First-principles data

When the surface reaction Ru(CH3CH(CH2)CH3)Cl3(ads) → RuCl3(ads) + CH3CH(CH2)CH3(ads) on RuAl(110) with mixed Al/Ru termination is calculated with RPBE//rev-vdW-DF2 (remark: this method puts whole depositions too far uphill), the ΔrE for separately adsorbed species is 0.44 eV.
When Al on Ga's site next to a vacancy of Zn in InGaZnO4 (P2/m) (with its cations ordered, net spin 1 μB at charge +1 and 0 μB at charge 0) is calculated with DD-r2SCAN (remark: one charge is never the lowest (negative U)), the ΔQ in the one-dimensional configuration coordinate diagram (+1/0) is 3.33 amu^½ Å and the maximum atomic displacement between charge states +1 and 0 is 0.29 Å.
We ran DD-PBE0 on HSE06 geometries on In on Hf's site next to La on Hf's site in monoclinic HfO2 (P21/c) (charge -1, spin 1/2, about C1 symmetry, nucleus: Hf with 7 O at 2.03 to 2.31 Å, 2.16 Å from the atom with the most spin) (remark: this charge is never the stable one) and found that its net unpaired spin inside the atomic Voronoi polyhedron is 0.002 electrons.
We ran DFT (r2SCAN) on an O atom (of a hydroxyl; neighbours In at 2.23 Å (which has 6 O), In at 2.26 Å (5 O); H at 0.971 Å; 0.97 Å from the defect) at interstitial H (charge +1; as a hydroxyl; nearest metals In at 2.6 Å, In at 2.6 Å, In at 2.8 Å, Ga at 2.8 Å and Ga at 3.0 Å) in amorphous In-Ga oxide (In:Ga = 2:1) (remark: such values missed their lab check; a learned potential made the glass; the sign means little, as η is near 1) and found that its oxygen-17 quadrupolar coupling C_Q is 6.85 MHz and its quadrupolar asymmetry is 0.78.
When bond cleavage in HCOOH* to yield CHOH* and O* on Rh(111) with an acetylacetonate adlayer of 1.9 ligands nm⁻² (1.57 nm² cell, acac: acetylacetonate) is calculated with optB88-vdW//rev-vdW-DF2 (remark: not checked against measurements), the ΔrE for separately adsorbed species is 0.26 eV.
When the gas-phase reaction MgCp(OtBu) → MgCp + OtBu is calculated with a collision-limit estimate on ωB97M-V//PBE0-D3(BJ) (remark: not checked against measurements), the upper-limit estimate of log10(k∞ / s⁻¹) at T = 200 °C is -27.1, the upper-limit estimate of log10(k∞ / s⁻¹) at T = 300 °C is -19.2 and the upper-limit estimate of log10(k∞ / s⁻¹) at T = 400 °C is -13.6.
We ran LAK ΔSCF on r2SCAN geometries on an O atom (neighbours Ga at 1.82 Å (which has 4 O), Ga at 1.94 Å (5 O), In at 2.05 Å (5 O)) in a-In–Ga–Zn–O with cation ratio In:Ga:Zn = 1:2:1 (quenched sample no. 7, free of defects) (remark: not checked against measurements; a learned potential made the glass) and found that its O 1s binding energy relative to the average for oxygen in the defect-free film is -0.14 eV.
We ran PBEsol on r2SCAN geometries on Cr on Mo's site in Mo2C (Pbcn) (rich limits set by the pure elements or spontaneous vacancies, ignoring other compounds) (remark: not checked against measurements) and found that its dissolution energy of Cr from bulk Cr (Mo-rich) is 0.37 eV and its dissolution energy of Cr from bulk Cr (C-rich) is 0.07 eV.
We ran DD-PBE0 on HSE06 geometries on the complex formed by substitutional C on the O site and substitutional La on the Al site (CO–LaAl) in sapphire (alumina) (charge +1, spin 1/2, about C1 symmetry, nucleus: C with 1 O at 1.45 Å, 3 Al at 1.94 to 2.26 Å and 1 La at 2.38 Å, part of the defect and with the most spin) (remark: this charge is never the stable one) and found that its isotropic ¹³C hyperfine coupling constant is 58.2 MHz, its anisotropic ¹³C HFC A_aniso (A∥ = A_iso + 2A_aniso) is 63.9 MHz and its net unpaired spin inside the atomic Voronoi polyhedron is 0.609 electrons.
We ran r2SCAN-D4/SMD//B3LYP-D4 on acid hydrolysis of the Al–Sb bond in the AlSb cluster model Al(OH)2(H2O)-SbH2 by aqueous H3O⁺ (3 extra explicit H2O, [etchant] = 1 M, hydrolysis pathway) (remark: this method missed its lab check; includes the metal's uptake of water; the metal may hold too few waters) and found that its ΔG_rel of the first saddle point vs. separated reactants, Al-Sb bond breaking, 25 °C is 15.3 kJ mol⁻¹, its intermediate Gibbs energy measured from the separated reactants, with the bond broken and no new group other than water on the metal, 25 °C is -26.1 kJ mol⁻¹, its ΔG of TS2 vs. separated reactants (H transfer, 25 °C) is -28.1 kJ mol⁻¹ and its relative Gibbs energy of the post-reaction complex (25 °C, separated reactants as zero) is -84.7 kJ mol⁻¹.
When a Ga atom (with a share of the trapped electrons; neighbours O at 1.82, 1.87 and 1.91 Å; nearest metal Ga at 2.54 Å; 1.75 Å from the defect) at an O vacancy (charge 0; the missing O was bonded to 2 Ga and 1 Zn; nearest metals Ga at 1.5 Å, Ga at 1.7 Å, Zn at 2.0 Å, Zn at 3.5 Å and Ga at 3.6 Å) in amorphous In-Ga-Zn oxide (In:Ga:Zn = 1:1:2) is calculated with DFT (r2SCAN) (remark: a learned potential made the glass), the increase in s-electron count within the atomic sphere relative to the same atom without the defect is 0.05.
When an O vacancy with added H and F near the interface of monoclinic HfO2(001) on amorphous SiO2 (0.2 Å from interface 1 in m-HfO2) is calculated with TASK (remark: one site in one model; shallow levels aren't counted; includes a wider rearrangement of the stack), the favored charge state at EF = EV of monoclinic HfO2 is 2 e and the lowest-formation-energy charge state for EF at the conduction band edge of m-HfO2 is -2 e.
When an O atom (bonded to 1 In and 3 Zn; 3.32 Å from the defect) at an O vacancy holding two H (charge +2; as one H on metal and a hydroxyl; the missing O was bonded to 4 Zn; nearest metals Zn at 1.7 Å, Zn at 2.0 Å, Zn at 2.2 Å, Zn at 2.6 Å and In at 3.1 Å) in amorphous In-Zn mixed oxide with a molar In-to-Zn ratio of 1:5 is calculated with LAK on r2SCAN geometries (remark: such values missed their lab check; a learned potential made the glass; includes a lasting rearrangement of the glass), the oxygen-17 quadrupolar coupling C_Q is -2.58 MHz.
When a (110)-stacked superlattice of perovskite-structured BaTiO3 and BaZrO3 (repeating sequence of 1 then 1 cation planes, unstressed cell) is calculated with DFT-PBEsol (remark: not checked against measurements), the excess energy over a mechanical mixture of 0.5 perovskite BaTiO3 and 0.5 perovskite BaZrO3 is 5.7 meV per formula unit.
We ran hybrid DFT (HSE06) on a vacancy of Te next to a vacancy of Te in ZnTe (F-43m) (in its lowest form at each charge) (remark: not checked against measurements) and found that its algebraically smallest eigenvalue of Pij, the elastic dipole tensor, in the +2 charge state with EF at the valence-band edge (positive if the crystal expands) is 4.1 eV, its middle of the three eigenvalues of the elastic dipole P, charge state q = +2, Fermi level pinned at the VBM, P > 0 for expansion is 7.6 eV and its largest principal elastic dipole component, q = +2, Fermi level referenced to and set at the VBM (positive sign for lattice dilation) is 9.0 eV.
When the complex formed by substitutional C on the O site and substitutional Ta on the Zr site (CO–TaZr) in baddeleyite (zirconia) (charge 0, spin 1/2, on the O site with 4 Zr at a mean 2.21 Å, about C1 symmetry, nucleus: C with 1 Ta at 2.04 Å and 3 Zr at 2.25 to 2.35 Å, part of the defect and with the most spin) is calculated with r2SCAN on HSE06 geometries (remark: this charge is never the stable one; in a test radical the isotropic part was over 25% off the all-electron value), the isotropic ¹³C hyperfine coupling constant is 80.6 MHz and the anisotropic ¹³C HFC A_aniso (A∥ = A_iso + 2A_aniso) is 58.7 MHz.
We ran rev-vdW-DF2 on the reaction Mo((CH3)3CN)2Cl2* → Mo((CH3)3CN)Cl2* + (CH3)3CN* on Mo(110) precovered with 9.1 CO per nm² (1.75 nm² surface supercell) (remark: this method missed its lab check on clean surfaces' barriers; the surface itself rearranges; the layer rearranges into a higher form than its reference, and a lower one may exist; it may split as it lands; a ligand has nearly left the adsorbed molecule; the barrier may be far too high, as the path may not begin at the reactant's lowest pose; only an estimate, as no saddle converged) and found that its activation energy from the adsorbed reactant is 1.50 eV.
When the etch step (*O)3Si(OCH3) + HF(g) → (*O)3SiF + CH3OH(g) (HF replacing OCH3) on α-cristobalite SiO2(101) with 4.9 OCH3 per nm² (1.63 nm² cell) is calculated with RPBE//r2SCAN+rVV10 (remark: r2SCAN+rVV10 missed its lab check on barriers), the E(TS) − E(adsorbed reactants) is 1.31 eV, the ETS (relative to separated reactants) is 1.16 eV and the reverse barrier from the adsorbed products is 1.62 eV.
When H interstitial in amorphous In-W-O (In:W = 5:1) (model 2 (165 atoms/cell)) is calculated with DD-PBE0 (remark: a learned potential made the glass; not checked against measurements), the E_CBM − ε(+1/-1) for the lowest-energy site at each q (hydride only at q = -1) is -0.37 eV and the depth of the thermodynamic transition level ε(+1/-1) below the CBM, using the most stable site for each charge is 0.00 eV.
When an isolated Ir adatom at the B-type step (triangular microfacet) on Pd(111) is calculated with transition-state theory on r2SCAN+rVV10 with PBEsol's prefactor (remark: this method missed its lab check on barriers; the adatom is metastable, as it's lower once it enters or rearranges the surface; the slab's magnetism may be an artefact; the prefactor is assumed, and may be tenfold off; only a scale, as the barrier is under 3 kT), the step-down rate per path via exchange with a step-edge atom at 25 °C is 1.1e+12 s⁻¹, the step-down rate per path via exchange with a step-edge atom at 100 °C is 1.3e+12 s⁻¹, the step-down rate per path via exchange with a step-edge atom at 250 °C is 1.5e+12 s⁻¹ and the step-down rate per path via exchange with a step-edge atom at 400 °C is 1.6e+12 s⁻¹.
We ran r2SCAN+rVV10//rev-vdW-DF2 on the elementary step ZrBr4(ads) + SiI3(ads) → ZrBr3(ads) + SiBrI3(ads) on Si-terminated ZrSi2(021) (c < a < b axis setting) (remark: this method puts whole depositions too far uphill; an adsorbed state has a lower form, perhaps behind a barrier) and found that its ΔrE for separately adsorbed species is 1.04 eV.
We ran LAK on r2SCAN geometries on an O atom (bonded to 1 In and 2 Ga; 1.97 Å from the defect) at interstitial H (charge -1; as a hydroxyl; nearest metals Ga at 2.6 Å, Ga at 2.6 Å, In at 2.6 Å, Ga at 2.6 Å and In at 2.7 Å) in a-In–Ga–Zn–O with cation ratio In:Ga:Zn = 3:2:1 (remark: such values missed their lab check; a learned potential made the glass; it may ionize in a larger cell; metals trap two of the electrons, and in HSE06 such forms are almost never as stable as charge +1; the sign means little, as η is near 1) and found that its oxygen-17 quadrupolar coupling C_Q is -4.65 MHz.
We ran PBEsol on r2SCAN geometries on Zr substituting for Ru in amorphous Ru70Ta30 (avg. over sites) (remark: not checked against measurements; a learned potential made the glass; only 2 sites gave a value; sites were chosen for an easy hop of the host's atom) and found that its vacancy-mediated migration barrier into an adjacent Ru vacancy is 0.17 eV.
When the etch step HF(g) → F (on 1 Ga) + H (on 1 O) (HF splitting its H-F bond, starting over Ga and O) on hydroxylated β-Ga2O3(010), with 5.8 terminal OH and 5.8 bridging OH per nm² (1.37 nm² cell) is calculated with r2SCAN+rVV10 (remark: so low a frequency is only rough), the lower limit for the imaginary reaction-coordinate frequency of the activated complex is 151 1/cm.
When ZrO2 + 6.25 at.% Nd (cation basis), orthorhombic Pbca, antipolar, with 1.56% of O sites empty to balance the dopant charge (-2% biaxial strain relative to the polar phase's (111) plane, lowest-energy orientation for this phase, one Zr30Nd2O63 SQS cell) is calculated with r2SCAN+rVV10, the effective coordination number of Nd is 6.4, the mean bond distance of Nd to its bonded neighbours is 2.326 Å, the effective coordination number of Zr is 6.7, the mean bond distance of Zr to its bonded neighbours is 2.134 Å, the effective coordination number of O is 3.4 and the mean bond distance of O to its bonded neighbours is 2.138 Å.
When a surface N atom (bonded to 5 Ti, and to Al of the adsorbate; level with the adsorbate-free surface's top heavy atom) beside intact adsorbed AlHMe2 on bare TiN (100) substrate (areal coverage of 0.86 per square nanometer) is calculated with r2SCAN+rVV10, the length of the shortest nitrogen–titanium bond is 2.16 Å, the largest bonded N–Ti distance is 2.22 Å and the N–Al bond length to the adsorbate is 1.92 Å.
When the asymmetric 61.9° grain boundary (1 -5 5)/(-7 -1 1) (Σ17) in A15 Mo3Si is calculated with r2SCAN + Landauer transport (remark: this method missed its lab check on pure metals' clean boundaries; may not be converged), the area-specific resistance is 1.75 fΩ m², the 1 − T̄ for electrons incident from the (1 -5 5) grain (T̄ = mean transmission probability) is 57.0 %, the 1 − T̄ for electrons incident from the (-7 -1 1) grain (T̄ = mean transmission probability) is 58.7 % and the areal Landauer conductance is 0.3309 ×10¹⁵ S/m².
When an O atom (bonded to 1 In and 3 Zn; 3.16 Å from the defect) at an O vacancy holding two H (charge 0; as two H on metals; the missing O was bonded to 4 Zn; nearest metals Zn at 1.7 Å, Zn at 2.0 Å, Zn at 2.5 Å, Zn at 3.1 Å and Zn at 3.4 Å) in amorphous In-Zn mixed oxide with a molar In-to-Zn ratio of 1:3 is calculated with DFT (r2SCAN) (remark: such values missed their lab check; a learned potential made the glass; includes a lasting rearrangement of the glass), the oxygen-17 quadrupolar coupling C_Q is -3.06 MHz and the quadrupolar asymmetry is 0.41.
We ran DFT (r2SCAN) on an Ag atom occupying a N lattice site in V₂N (#162) (lowest-energy inequivalent site) and found that its Bader charge on Ag is -1.18 e, its μ(Ag) is 0 μB, its trace of the relaxation volume tensor is 15.3 Å³ and its shortest silver-vanadium distance is 2.27 Å.
When F-43m ZnTe containing 5.6×10²⁰ cm⁻³ of In_Zn defects (3.12% of Zn sites) (neutral dopants in a periodic supercell, lattice constants fixed at the undoped r2SCAN+rVV10 values, without SOC) is calculated with DFT (r2SCAN) (remark: not checked against measurements; its carriers are neither clearly free nor bound), the mean energy of the minority-spin In s level in the conduction band (above the valence band edge) is 2.13 eV, the bottom of the minority-spin In s level in the conduction band (above the valence band edge) is 1.91 eV, the top of the minority-spin In s level in the conduction band (above the valence band edge) is 2.23 eV, the filling of the minority-spin In s level in the conduction band is 3 % and the share on In of the minority-spin In s level in the conduction band is 36 %.
When N_O near the interface of the SiO2-capped polar faces of Al0.25Ga0.75N (1.1 Å deep in a-SiO2 beyond interface no. 1 (metal-polar Al0.25Ga0.75N(0001)), 1 Al and 1 Si around the site) is calculated with hybrid DFT (HSE06) (remark: one site in one model; this method missed its lab check; includes rebonding), the vertical charge transition level above the Al0.25Ga0.75N VBM (charge 0 → +1) is -0.04 eV, the relaxation energy after the vertical transition from charge 0 to +1 is 1.71 eV and the ΔQ = (Σ mi ΔR_i²)^½ between charge states +1 and 0 is 9.2 amu^½ Å.
We ran rev-vdW-DF2 on the sublimation Ti2(C6H15NSi)2(NMe2)4(s) → Ti2(C6H15NSi)2(NMe2)4(g) (C6H15NSi has SMILES CC[Si]([N-2])(CC)CC) (molecular solid crystallizing in P21/c, primitive cell containing 2 formula units) (remark: this method missed its lab check on differences between like compounds) and found that its change in zero-point vibrational energy (ZPVE) upon sublimation is -0.1 kJ mol⁻¹.